With r²SCAN ΔSCF, we obtain for an In atom (neighbours O at 2.04, 2.17, 2.20 and 2.42 Å; H at 1.79 Å; nearest metal Zn at 3.03 Å; 1.79 Å from the defect) at interstitial H (charge -1; as H on metal; nearest metals In at 1.8 Å, In at 2.8 Å, Ga at 3.0 Å, Zn at 3.2 Å and In at 3.3 Å) in amorphous InGaZnO4 with a low mass density of 5.24 g cm⁻³ (remark: not checked against measurements; a learned potential made the glass; usually not the lowest form at this charge; includes a lasting rearrangement of the glass; without the cell's charged background, about 0.2 eV higher per unit of positive charge) a core-electron binding energy shift ΔCEBE of In 3d from the In mean in the defect-free film of -0.34 eV.